DFT results

tetragonal Zr$_{4}$MoC$_{4}$ (space group I4/m); MACE-MPA-0 (machine-learned potential); E$_{form}$ -0.7 eV per atom
Cd4OF6 (space group P42/nmc), S substituting for F (site 1 of 2), 1 in 24; HLE16; net spin magnetization integrated over the cell 0.998 μB; highest spin magnetic moment among all atomic sites 0.541 μB
Y4SnN2S (space group P-6m2), neutral N vacancy, 32-atom cell, from the pure elements; LDA (remark: doubtful: it includes the strain energy of another functional's geometry); ΔE$_{f}$ 5.3 eV
monoclinic ordered Hf$_{0.5}$Ti$_{0.5}$Ni (space group P2$_{1}$/m), (010) surface plane, d$_{slab}$ = 9.9 Å; HISS; density of states within about 0.2 eV of the Fermi energy 0.512 states/eV per atom